{"formula": "Ti₃W₂Zn", "sg": "P4/mmm", "xc": "PET-OMat-S (machine-learned potential)", "remark": "without LO-TO splitting", "top optical phonon [cm⁻¹]": 271}